Simulation summary

## Cu2InAlO4 (P-3m1), on the lattice of Cu2InGaO4
MS2 results
theoretical band gap Eg: 0.45 eV

## GaAlSb2 (Cm)
r²SCANh results
theoretical band gap Eg: 1.03 eV

## HfZrGe2O8 (P422), -2.4% biaxial strain in the (001) plane
PBE results
theoretical band gap Eg: 3.78 eV

## rutile HfO₂ (P4₂/mnm), ε_biax = +1.6% in the (001) plane, all other strains zero
HSE06@PBE results
theoretical band gap Eg: 5.72 eV
experiment: HfO2 (phase not stated): band gap = 5.6 eV (approximate, gate dielectric)

## monoclinic AlNbO4 (C2/m)
HSE06@PBE results
theoretical band gap Eg: 5.57 eV

## double perovskite Sr₂ZnWO₆ (P2₁/c), biaxially strained by +1% in the (001) plane
HSE06@PBE results
remark: doubtful: the step to a band edge, which was taken from another method's bands, may not hold here
theoretical band gap Eg: 4.92 eV

## Pb3Zn2S3Se2 (Cm)
mBJ results
theoretical band gap Eg: 1.85 eV

## AsI₃ (R3̄), at a pressure of 0.5 GPa
rev-vdW-DF2 results
theoretical band gap Eg: 1.88 eV
experiment: AsI3 (R-3) at ambient pressure: band gap = 2.54 eV (single crystal, linear extrapolation to 0 K)

## CuPt-ordered GaAs₀.₅Sb₀.₅, uniaxial strain ∥ [11̄00]: -3%
LDA results
theoretical band gap Eg: 0.00 eV
experiment: unstrained GaAs0.5Sb0.5 (alloy, F-43m): band gap = 0.81 eV

## ilmenite-type MgSnO₃
PBEsol results
theoretical band gap Eg: 2.71 eV
experiment: MgSnO3 (phase not stated): optical gap = 3.38 eV (film, direct allowed, spray-deposited from 1:1 Mg:Sn solution, annealed at 500 C, Tauc plot)

## Cu2ReMoO6 (R-3)
PBE results
theoretical band gap Eg: 0.00 eV

## ordered Hf₀.₅Zr₀.₅NbO₄ (P2/m), uniaxial strain ∥ [001]: +1.6%
PW91 results
theoretical band gap Eg: 0.00 eV

## Hf2AlTiC4 (Pmmm), -0.5% uniaxial strain along [100]
PBE results
theoretical band gap Eg: 0.00 eV

## PbSiO4 (P21)
WC results
theoretical band gap Eg: 1.10 eV

## LaYAl₂O₆ (Imm2), biaxially strained by +1% in the (001) plane
HSE06@PBE results
theoretical band gap Eg: 6.11 eV

## ordered W₀.₅Mo₀.₅S₁.₅Se₀.₅ (Cm)
PBE0@PBE results
theoretical band gap Eg: 2.12 eV

## Pt₄Na₇Sb (R3m), constrained to the Pt₄Bi₇Sb lattice
revTPSS results
theoretical band gap Eg: 0.00 eV

## kappa-Co₃AlC (Pm3̄m)
LDA results
theoretical band gap Eg: 0.00 eV

## PdNiSi₂ (Pmn2₁), uniaxial strain ∥ [001]: +0.5%
PBEsol results
theoretical band gap Eg: 0.00 eV

## ordered SnGe₁.₅Si₀.₅N₄ (Cm)
PBEsol results
theoretical band gap Eg: 1.13 eV

## ordered NiGe₀.₅Si₀.₅ (Pmn2₁)
vdW-DF-C09 results
theoretical band gap Eg: 0.00 eV

## Ge₂HfSiN₄O₂ (P1), uniaxial strain ∥ [010]: +1%
GW (G0W0@PBE) results
theoretical band gap Eg: 4.57 eV

## Co₃Ge₂S₂ (R3̄m), uniaxial strain ∥ [0001]: +2.4%, transverse dimensions constant
PBEsol results
theoretical band gap Eg: 0.00 eV

## Ba₄ZrSnO₈ (C2/m)
HSE06@PBE results
theoretical band gap Eg: 5.08 eV